{"compound": "Ga₂TeS", "space_group": "P3m1", "system": "P3m1-ordered, unlike-pair fraction 17%", "method": "B3PW91", "remark": "doubtful: it includes the strain energy of another functional's geometry", "relative energy taking the P3̄m1 atomic ordering with 0% unlike-species pairs as zero [meV per atom]": 0.132}